According to r2SCAN, InS in Pnnm (-3.6% biaxial strain in the (100) plane, other dimensions held) has a strain-induced change in total energy of 24.10 meV/atom and an average in-plane stress (σ_xx + σ_yy)/2 (tensile > 0) of -4.654 GPa. According to PET-OMat-S (machine-learned potential), orthorhombic Ca2PdNiZn in Imm2, No. 44 (+3% biaxial strain in the (001) plane) has a strain-induced change in total energy of 9.610 meV/atom and an average in-plane stress (σ_xx + σ_yy)/2 (tensile > 0) of 2.462 GPa. According to r2SCAN, orthorhombic ordered Si0.5Sn0.5 in Fmmm, No. 69 (+1.6% biaxial strain in the (010) plane, other dimensions held) has a strain-induced change in total energy of 6.274 meV/atom and an average in-plane stress (σ_xx + σ_yy)/2 (tensile > 0) of 2.138 GPa. According to r²SCAN+D3(BJ)-ATM, monoclinic NbOClBr2 in C2, No. 5 (-0.8% uniaxial strain along [100]) has a strain-induced change in total energy of 0.106 meV/atom and a uniaxial tensile stress (negative in compression) of -0.170 GPa. According to PBEsol, hexagonal perovskite Ba5Ta4O15 (-0.8% uniaxial strain along [1-100]) has a strain-induced change in total energy of 0.583 meV/atom and a uniaxial tensile stress (negative in compression) of -1.660 GPa. At the SevenNet-l3i5 (machine-learned potential) level, orthorhombic Sc2Ni2Si in Immm, No. 71 (-0.75% biaxial strain in the (001) plane) shows a strain-induced change in total energy of 1.325 meV/atom and an average in-plane stress (σ_xx + σ_yy)/2 (tensile > 0) of -1.846 GPa. According to PBEsol, hexagonal Mg2LaHgP3 in P63/mmc, No. 194 (-1.2% uniaxial strain along [11-20]) has a strain-induced change in total energy of 0.730 meV/atom and a uniaxial tensile stress (negative in compression) of -1.045 GPa. At the optB88-vdW level, rhombohedral gallium(III) oxide in R3m, No. 160 (-1.5% biaxial strain in the (0001) plane) shows a strain-induced change in total energy of 6.553 meV/atom and an average in-plane stress (σ_xx + σ_yy)/2 (tensile > 0) of -6.640 GPa. At the optB88-vdW level, trigonal Al6P2AsSb3 in P3m1, No. 156 (-1.5% biaxial strain in the (11-20) plane) shows a strain-induced change in total energy of 4.742 meV/atom and an average in-plane stress (σ_xx + σ_yy)/2 (tensile > 0) of -1.943 GPa. At the SCAN+rVV10 level, SiO2 in I-42d (+3% uniaxial strain along [110], other dimensions held) shows a strain-induced change in total energy of 2.018 meV/atom and a uniaxial tensile stress (negative in compression) of 1.647 GPa. According to PBEsol, monoclinic KAgZn3O4 in Cm, No. 8 (+2.4% biaxial strain in the (010) plane, other dimensions held) has a strain-induced change in total energy of 9.125 meV/atom and an average in-plane stress (σ_xx + σ_yy)/2 (tensile > 0) of 4.234 GPa. According to r²SCAN+rVV10, β-beryllia (+2.4% biaxial strain in the (001) plane) has a strain-induced change in total energy of 10.30 meV/atom and an average in-plane stress (σ_xx + σ_yy)/2 (tensile > 0) of 9.912 GPa.